DFT results

Within DFT-r2SCAN, KAuI4O12 (P1, No. 1) is found to have an electron effective mass m* of 6.80 m_0.
BiSrO3 (R-3, No. 148) was studied in DFT-r2SCAN, where its electron effective mass m* equals 0.37 m_0.
Within DFT-r2SCAN, BiZrNbO6 (P-31c) is found to have an electron effective mass m* of 0.90 m_0.
Within r2SCAN+rVV10, Zn2BaRb2Se4 (C2/m, No. 12) is found to have an electron effective mass m* of 0.26 m_0.
Within r2SCAN+rVV10, UAg2Cs2Te4 (C2/m, No. 12) is found to have an electron effective mass m* of 3.50 m_0.
NpMg2Li3O6 (C2/m, No. 12) was studied in DFT-r2SCAN, where its electron effective mass m* equals 9.00 m_0.
CoSb2Se4 (C2/m, No. 12) was studied in r2SCAN+rVV10, where its electron effective mass m* equals 16.00 m_0.
TiCs2Br2F4 (I4/mmm, No. 139) was studied in r2SCAN+rVV10, where its electron effective mass m* equals 17.00 m_0.
Within DFT-r2SCAN, Al2Ga2As2O9 (Pbam, No. 55) is found to have an electron effective mass m* of 0.80 m_0.
Within r2SCAN+rVV10, CdBrCl (R3m) is found to have an electron effective mass m* of 0.34 m_0.
α-CsCl (Pm-3m) was studied in r2SCAN+rVV10, where its electron effective mass m* equals 0.60 m_0.
Within r2SCAN+U+rVV10, PdMn2O6 (P-31m, No. 162) is found to have an electron effective mass m* of 1.50 m_0.